La3YIn4 (#123) was studied in r²SCAN+SOC, where its mean density of states in a window of roughly ±0.4 eV centred on EF equals 0.614 states/eV per atom.
A neutral Al-on-Co antisite in IrCo2Al3 (#123) (24-atom supercell) was studied in SCAN+rVV10, where its mean density of states in a window of roughly ±0.4 eV centred on EF equals 0.262 states/eV per atom, its spin polarisation of the electronic states near the Fermi level equals 25.00 %, its total spin magnetic moment of the cell equals 4.173 Bohr magnetons and its max. atomic spin moment ms equals 0.869 Bohr magnetons.
Ca2CoC (#122) was studied in HSE, where its mean density of states in a window of roughly ±0.4 eV centred on EF equals 0.503 states/eV per atom.
Within LDA, a neutral interstitial O atom in Hf2Zr2TaS10 (#164) (45-atom supercell) is found to have a mean density of states in a window of roughly ±0.4 eV centred on EF of 0.199 states/eV per atom.
Cl substituting for O (site 2 of 2) in Mg2WMoO6 (R3) (1 in 24) was studied in GGA-PBEsol, where its mean density of states in a window of roughly ±0.4 eV centred on EF equals 0.339 states/eV per atom, its spin polarisation of the electronic states near the Fermi level equals -14.91 %, its total spin magnetic moment of the cell equals 6.94 Bohr magnetons and its max. atomic spin moment ms equals 1.450 Bohr magnetons.
Within BEEF-vdW, a neutral Sc-on-Fe antisite in Sc2FeAu (#123) (32-atom supercell) is found to have a mean density of states in a window of roughly ±0.4 eV centred on EF of 0.697 states/eV per atom.
Al incorporated on the Pt sublattice in Pt3In7 (#229) (1 out of 12) was studied in HSE, where its mean density of states in a window of roughly ±0.4 eV centred on EF equals 0.173 states/eV per atom.
Within r²SCAN, Hf4Mn2Fe5Co (#12) is found to have a mean density of states in a window of roughly ±0.4 eV centred on EF of 0.474 states/eV per atom, a spin polarisation of the electronic states near the Fermi level of 4.94 % and a max. atomic spin moment ms of 2.888 Bohr magnetons.
Within r²SCAN, CdSn7O8 (#25) is found to have a mean density of states in a window of roughly ±0.4 eV centred on EF of 0.094 states/eV per atom.
Within GGA-PBEsol, a neutral vacancy on the Y sublattice (14-fold site) in Y3AlN (#63) (30-atom supercell) is found to have a mean density of states in a window of roughly ±0.4 eV centred on EF of 0.739 states/eV per atom.
Within r²SCAN+SOC, Nb3Rh (#225) is found to have a mean density of states in a window of roughly ±0.4 eV centred on EF of 0.690 states/eV per atom.
Within GGA-PBEsol, CuAg5ZnO8 (#71) is found to have a mean density of states in a window of roughly ±0.4 eV centred on EF of 0.467 states/eV per atom and a mixing enthalpy with respect to Fm-3m Cu6ZnO8 and Fm-3m Ag6ZnO8 of -0.077 meV atom⁻¹.